Simulation summary

r2SCAN+rVV10 run on hydroxylated cubic bixbyite In2O3(111) at a bridging OH coverage of 3.4 per nm², band of the antisymmetric Mo-O stretch of O bonded to In and Mo (2 modes per cell) at the reacting site after the step O-H* + MoO2Cl2 → O-MoO2Cl* + HCl, 1.8 nm² cell (remark: the product may have lower forms) finished: average length of the stretching bonds = 1.732 Å, Cartesian interatomic force constant along the bond = 40.0 eV/Å²
DLPNO-CCSD(T)/CBS//B3LYP-D4 plus ωB97M-V/SMD solvation run on water-induced Si–C bond rupture in a low-κ organosilicate modeled as a Si(OH)F2-CH3 cluster in aqueous solution, 3 further explicit waters, in pure water, an alternative to the lowest path found, associative path (remark: this method missed its lab check) finished: Gibbs free energy barrier at 25 °C (largest rise from the reactants or any preceding minimum) = 178.5 kJ/mol
harmonic transition-state theory on optB88-vdW//rev-vdW-DF2 run on the reaction SiI2* → SiI* + I* on Si-terminated NbSi2(10-12) (remark: the same calculation in rev-vdW-DF2 missed its lab check on barriers; the surface itself rearranges) finished: log10 k_fwd (s⁻¹) at 200 °C = 12.2, log10 k_fwd (s⁻¹) at 300 °C = 12.3, log10 k_fwd (s⁻¹) at 400 °C = 12.3
transition-state theory on rev-vdW-DF2//r2SCAN+rVV10 run on bare W(110) slab, MoOCl4 adsorbed on a full inhibitor layer of trimethoxy(propyl)silane (bound by Si(nPr)(OMe)3 → SiC5H13O2* + CH2O* + ½ H2; 2.0 per nm²), less one molecule per cell,, 1.48 nm² cell (remark: not checked against measurements; the reference layer relaxed to a lower form; with estimated vibrations) finished: activation energy for molecular desorption from the Arrhenius equation at 400 °C = 5.72 eV, log10 of the molecular desorption rate constant in s⁻¹ at 250 °C = -37.2, log10 of the molecular desorption rate constant in s⁻¹ at 400 °C = -24.9, log10 of the molecular desorption rate constant in s⁻¹ at 550 °C = -17.1
ωB97X-D3(BJ) run on product complex (PC) for IrF6 + HCOOH → Ir(HCOO)F5 + HF (protolysis, gas phase), quartet finished: r_H–F (bond formed during the reaction) = 0.96 Å, MBO(H–F) for the bond formed during the reaction = 0.88
optB88-vdW//PBE0-D3(BJ) run on gas-phase reaction TaBr5 → TaBr4 + Br (remark: not checked against measurements) finished: molar reaction enthalpy at 298 K = 295.0 kJ/mol
ωB97M-V/C-PCM//B3LYP-D4 run on aqueous cleavage of the Zn-O bond of Zn(OH)(H2O)2-OSn(OH)3 (a cluster model of an oxide of In, Ga, Zn or Sn, such as IGZO or ITO) by water, 3 further explicit waters, in pure water, hydrolysis (remark: this method missed its lab check; the change with temperature is unreliable; the metal has fewer neighbors than in many solids, so may react far more easily than its film; the metal may hold too few waters; ωB97M-V's barriers on metals are below measured ones; forms with a further bridge, which can be much lower, were left out) finished: log10 k (Eyring, per bond, k in s⁻¹, 80 °C, pure water) = 9.0, log10 k (Eyring, per bond, k in s⁻¹, 160 °C, pure water) = 9.6
transition-state theory on optB88-vdW//r2SCAN+rVV10 run on bare Ru(0001) slab, reaction Ru(C6H6)(chd) → C12H13Ru* + H* (by C-H scission; Ru(C6H6)(chd) = (benzene)(1,3-cyclohexadiene)ruthenium) at a full inhibitor layer of acetic acid (bound by AcOH → C2H3O2* + ½ H2; 7.6 per nm²), 1.57 nm² cell, gas at 10 Pa (remark: not checked against measurements; from a constrained structure, not a true saddle; the inhibitors move aside, over an unknown barrier; with estimated vibrations) finished: log10(k/s⁻¹) from the adsorbed state at 250 °C = -48.9
HSE06 ΔSCF on r2SCAN+rVV10 geometries run on bare, unpassivated (-111) surface of the monoclinic polymorph of HfO2, Si atom (bonded to N and 3 C; one of 2 alike) of intact adsorbed SiMe3(NHSiMe3), coverage 0.76 per nm² (remark: not checked against measurements; at best metastable, as a reacted form is lower) finished: core-level Si 2p3/2 binding-energy shift (relative to Si bonded to N and 3 C in gaseous SiMe3(NHSiMe3)) = 0.51 eV
PBEsol on HSE06 geometries run on Si, carbon-aluminum pair (C_{i}–Al_{Si}), charge 0, spin 1/2, about C2v symmetry, nucleus: Al with 1 C at 1.88 Å and 2 Si at 2.35 Å, part of the defect, 1.88 Å from the atom with the most spin finished: quadrupole coupling constant C_Q(²⁷Al) = 34.1 MHz, net unpaired spin inside the atomic Voronoi polyhedron = 0.010 electrons
PBEsol ΔSCF on r2SCAN+rVV10 geometries run on O-covered Mo(110) (0.50 ML, threefold sites, 2×1), C atom (in C5H7O2; bonded to 3 H and C; one of 2 alike) of reacted acetylacetone (enol) (split into C5H7O2 (on Mo) and H (on Mo)), coverage 0.89 per nm² (remark: not checked against measurements; other products may be lower) finished: core-level C 1s binding-energy shift (relative to C bonded to 3 H and C in gaseous Hacac, 1.49 Å from its heavy neighbour, after adding the adsorbate-free surface's work function) = -0.87 eV
r2SCAN+rVV10 run on Ti(NEt2)4 adsorbed on hydroxylated α-Al2O3(0001), with 15.3 bridging OH per nm², coverage 0.73 per nm², intact (remark: not checked against measurements) finished: adsorption energy (negative if bound) = -1.22 eV
a collision-limit estimate on ωB97M(2)//PBE0-D3(BJ) with Lindemann falloff run on gas-phase reaction Rh(EtCp)(chd) → Rh(EtCp) + chd, chd: 1,3-cyclohexadiene (remark: not checked against measurements; the products need a change of spin) finished: upper bound on the rate constant as log10(k/s⁻¹), 300 °C, 100 Pa N2 = -13.0
RPBE on rescaled rev-vdW-DF2 geometries run on substitutional S on one Si site 0.6 Å below the Si-terminated C54-TiSi2(111) surface, axes a < b < c (remark: the same calculation in rev-vdW-DF2 missed its lab check on pure metals; the clean surface is partly reconstructed) finished: S_Si defect formation energy with chemical potentials from gas-phase H2S minus H2 for S and the elemental solid for Si = -0.73 eV, segregation energy relative to the equivalent site 4.4 Å below the surface (negative if this site is favored) = -1.32 eV
ωB97M-V//ωB97X-D3(BJ) run on the gas-phase dissociative electron attachment e⁻ + MgCl(OSiMe3) → Mg(OSiMe3) + Cl⁻ (remark: not checked against measurements) finished: thermodynamic threshold (T = 0 K) = 1.28 eV
PBE0-D3(BJ) on r2SCAN+rVV10 geometries run on carbon-doped oxide (SiCOH) with two CH3 for every three Si (amorphous Si27C18O45H54 model), reaction Si-CH3 + H2 → Si-H + CH4 of one molecule with one Si-CH3 bond, at one 1.83 Å bond picked as typical, with the attacked Si bonded to 3 O and 1 C, and the leaving C to 3 H and 1 Si at angles of 109°, 110° and 113° to the bond (remark: barely checked against measurements; the glass is a bond-switching model; other bonds change too; probably about 0.2 eV too low, to judge by coupled cluster on molecules) finished: transition-state energy relative to the gas-phase molecule and pristine glass = 3.01 eV, activation energy relative to the molecule's lowest-energy state next to the bond = 3.13 eV